1. Ag₂NiCa₈ (C2/m): DFT (r2SCAN) permittivity at 633 nm (ε1) -9.7, permittivity at 633 nm (ε2) 7.6
2. NiY₂Si (P2₁/m): DFT (r2SCAN) permittivity at 633 nm (ε1) 1.6, permittivity at 633 nm (ε2) 17
3. La4PSe3 (I4/mmm): r²SCAN+rVV10 permittivity at 633 nm (ε1) 1.5, permittivity at 633 nm (ε2) 1.7
4. thulium tritelluride (Cmcm): r²SCAN+rVV10 permittivity at 633 nm (ε1) -3.8, permittivity at 633 nm (ε2) 2.7
5. InIr₂La₂ (Immm): DFT (r2SCAN) permittivity at 633 nm (ε1) 2.3, permittivity at 633 nm (ε2) 15
6. Ni5AlSi2 (Pbam): DFT (r2SCAN) permittivity at 633 nm (ε1) -5.1, permittivity at 633 nm (ε2) 18
7. PdIrTi₂ (Fm3̄m): DFT (r2SCAN) permittivity at 633 nm (ε1) 1.4, permittivity at 633 nm (ε2) 10
8. Zn₃Pt₂Ni₂ (C2/m): DFT (r2SCAN) permittivity at 633 nm (ε1) -7.9, permittivity at 633 nm (ε2) 19
9. ZnCuRh₂ (P4/mmm): DFT (r2SCAN) permittivity at 633 nm (ε1) -5.5, permittivity at 633 nm (ε2) 14
10. GaVRu₂ (P4/mmm): DFT (r2SCAN) permittivity at 633 nm (ε1) 27, permittivity at 633 nm (ε2) 37
11. Ir₄LaGe₆ (I4̄2m): DFT (r2SCAN) permittivity at 633 nm (ε1) 16, permittivity at 633 nm (ε2) 11
12. SnNi₂Sc₆ (Immm): DFT (r2SCAN) permittivity at 633 nm (ε1) 0.06, permittivity at 633 nm (ε2) 19
13. AuMnTi₂ (P4/mmm): DFT (r2SCAN) permittivity at 633 nm (ε1) -2.7, permittivity at 633 nm (ε2) 15
14. Sc2VIr5B2 (P4/mbm): DFT (r2SCAN) permittivity at 633 nm (ε1) 15, permittivity at 633 nm (ε2) 26
15. InAuCa (P6₃/mmc): DFT (r2SCAN) permittivity at 633 nm (ε1) -7.2, permittivity at 633 nm (ε2) 23
16. Cu₄La₃As₄O₂ (I4/mmm): DFT (r2SCAN) permittivity at 633 nm (ε1) 20, permittivity at 633 nm (ε2) 21
17. ScGa6 (P4/nbm): DFT (r2SCAN) permittivity at 633 nm (ε1) -3.9, permittivity at 633 nm (ε2) 38
18. BaSrAu4 (P6/mmm): DFT (r2SCAN) permittivity at 633 nm (ε1) -0.84, permittivity at 633 nm (ε2) 15
19. In₂Au₇Sr₂ (C2/m): DFT (r2SCAN) permittivity at 633 nm (ε1) -12, permittivity at 633 nm (ε2) 12
20. Zr4GaGe7 (I-4m2): DFT (r2SCAN) permittivity at 633 nm (ε1) 7.8, permittivity at 633 nm (ε2) 27
21. SnZnPdIr (I4̄m2): DFT (r2SCAN) permittivity at 633 nm (ε1) -0.99, permittivity at 633 nm (ε2) 12
22. ordered Hf₀.₅Ti₀.₅PdCuIn (P4̄m2): DFT (r2SCAN) permittivity at 633 nm (ε1) 2.3, permittivity at 633 nm (ε2) 14
23. Al₉Mg₂Sr₃ (Immm): DFT (r2SCAN) permittivity at 633 nm (ε1) -1.2, permittivity at 633 nm (ε2) 30
24. Al₉Ca₂Sr (R3̄m): DFT (r2SCAN) permittivity at 633 nm (ε1) -12, permittivity at 633 nm (ε2) 25